am-HfO₂ with a surface OH concentration of 6.7 per nm², surface Hf atom (bonded to 6 O, and to N of the adsorbate; 3.2 Å below the adsorbate-free surface's top heavy atom) beside intact adsorbed trimethyl(pyrrolidino)silane, surface concentration Γ = 0.84 nm⁻² by r²SCAN ΔSCF on r²SCAN+rVV10 geometries (remark: its lab check passed, but had no case like this; one small patch, and a learned potential made the glass; its calibration, in a metal, may not carry over; less sure for a transition metal in a compound) => Hf 4f7/2 core-level binding energy (CLBE, from the surface's pre-adsorption vacuum level, aligned to one measured peak) 20.81 eV